First-principles data

With rev-vdW-DF2, we obtain for Re1 S3 Se1 W1 (P3m1) a computed electronic band gap of 0.00 eV. With DFT (PBE), we obtain for zinc-blende SiSn a polycrystalline Poisson's ratio ν (Hill average) of 0.227, a Vickers hardness predicted by an empirical model of 5.649 GPa, a v_L (polycrystal) of 4.922 km s⁻¹, a shear sound speed (polycrystalline) of 2.925 km s⁻¹ and a Debye temperature from elastic wave velocities of 318.0 K. Calculations on Br1 Cl2 Rb3 (P3̄m1) with optB88-vdW yield a lowest ω_opt(Γ) (< 0 if imaginary) of 71.96 1/cm. With DFT (PBE), we obtain for Ge6 S1 Se2 Te3 (C2) (+0.5% (001) biaxial strain) a lattice parameter along the a axis of 7.124 Å, a b lattice parameter of 13.01 Å, a lattice parameter c of 7.084 Å, a density of 5.452 g/cm³, a mean nearest-neighbour distance of 2.667 Å and a minimum first-shell coordination distance d_min of Ge of 2.469 Å. With PBE+U, we obtain for Cr1 Na1 O2 (C2/m) a maximum local spin moment of 2.887 μB. With DFT (PBE), we obtain for a freestanding sheet of Nb1 S4 W1 an electronic density of states near the Fermi level (within about 0.2 eV) of 0.453 states/eV per atom. With DFT (PBE), we obtain for Ge1 Si2 (C2/c) (-3.6% (001) biaxial strain) an average in-plane stress (tensile positive) of -8.137 GPa. With DFT (PBE), we obtain for Al2 O6 Sr1 Zr1 (P4/mmm) a computed electronic band gap of 1.72 eV. Calculations on Ge1 Si3 (P4̄m2) with DFT (PBE) yield a Debye temperature from elastic wave velocities of 525.7 K. Calculations on khatyrkite (Al₂Cu) ((001)-plane biaxial strain: +3%, cell clamped out of plane) with DFT (PBEsol) (remark: doubtful: the k-mesh, or the interpolation on it, may be too coarse) yield an electronic density of states near the Fermi level (within about 0.2 eV) of 0.335 states/eV per atom. With SevenNet-0 (machine-learned potential), we obtain for N1 Zr3 (P6₃22) a formation energy per atom of -0.99 eV/atom. Calculations on BaPbZr2O6 (Pmm2) (+1% uniaxial strain along [001], other dimensions held) with PET-OMat-S (machine-learned potential) yield a strain energy E_s of 0.954 meV/atom and a stress along the uniaxial loading direction (positive for tension) of 1.979 GPa. Calculations on a freestanding sheet of Br1 I1 Nb1 O1 (in-plane strain: +3%, biaxial) with DFT (PBE) yield an E_vac − E_VBM of 5.25 eV. Calculations on Al5 N2 P3 (R3m) with MACE-MPA-0 (machine-learned potential) yield a Hill-averaged shear modulus G_H of 41.08 GPa, a Hill-averaged Young's modulus of 109.1 GPa, a second-order elastic constant C11 of 145.3 GPa, a second-order elastic constant C12 of 69.12 GPa, a second-order elastic constant C13 of 75.76 GPa and a second-order elastic constant C33 of 245.0 GPa. Calculations on Zn6S5Se (P3m1) with HSE06@PBE yield a computed E_g (direct) of 2.517 eV. With SevenNet-l3i5 (machine-learned potential), we obtain for TaTiRu2Co2 (Imm2) a mean atomic volume of 13.9 Å^3/atom.